{"compound": "Ni1 Si2", "space_group": "No. 225", "system": "N_i diffusion", "method": "r2SCAN + harmonic transition-state theory", "remark": "not checked against measurements", "log10 diffusivity (m²/s, T = 100 °C)": -11.0, "log10 diffusivity (m²/s, T = 400 °C)": -8.9, "log10 diffusivity (m²/s, T = 800 °C)": -8.1, "diffusion Ea (local Arrhenius slope, 400 °C) [eV]": 0.32, "log₁₀[D₀/(m² s⁻¹)] at 400 °C": -6.5}
{"compound": "gaseous Al(allyl)3", "system": "name: tris(allyl)aluminium", "method": "binary-encounter-Bethe (BEB) theory on G0W0 levels//ωB97X-D3(BJ)", "remark": "this method missed its lab check", "maximum total electron ionization cross section σ_max [Å²]": 28.1}
{"compound": "amorphous HfO2/amorphous Al2O3 heterostructure", "system": "Hf atom (bonded to 6 O at 2.07 to 2.37 Å; 2.5 Å from the defect's centre; 3.5 Å into the amorphous HfO2 from the interface) at an O vacancy (charge -2; spin moment 2 μB; 5.1 Å into the amorphous HfO2 from the interface) in a stack", "method": "PBEsol ΔSCF on HSE06 geometries", "remark": "atoms' shifts narrowly missed their lab check; one small model of the interface; the mean of any spin-split line; includes a wider rearrangement of the stack; the frozen core made Hf's shifts 21% too large in test molecules", "Hf 4f binding energy shift relative to the average inside the defect-free amorphous HfO2 [eV]": -1.46}
{"compound": "SiH3CH3 adsorbed on Si-terminated IrSi(011) (axes b < a < c) precovered with 4.4 PF3 per nm²", "system": "lateral cell area: 1.57 nm²", "method": "rev-vdW-DF2", "intra-adsorbate C–H bond length [angstrom]": 1.10, "intra-adsorbate C–Si bond length [angstrom]": 1.88, "intra-adsorbate Si–H bond length [angstrom]": 1.49}